* amorphous oxide of Ga and Zn in the atomic ratio 1:2, 10 O atoms (those within 4 Å of the defect) at an O vacancy holding one H (charge +1; as H on metal; the missing O was bonded to 1 Ga and 2 Zn; nearest metals Ga at 1.8 Å, Zn at 1.9 Å, Zn at 2.4 Å, Zn at 3.3 Å and Zn at 3.4 Å): r²SCAN (remark: not checked against measurements; a learned potential made the glass; without the cell's charged background, about 0.2 eV higher per unit of positive charge) mean initial-state O 1s core-level shift (CLS) in binding energy vs. the same atoms without the defect 0.24 eV